Calculated properties

Crystal  Space group  Method  Energy of formation [eV per atom]
AlTaW4  Cmmm  r²SCAN  0.01